## PtYSi in P-6m2
r2SCAN results
mean atomic volume: 19.9 Å³/atom

## Ca3Au2In in P4/mmm
r2SCAN results
formation energy: -0.73 eV atom⁻¹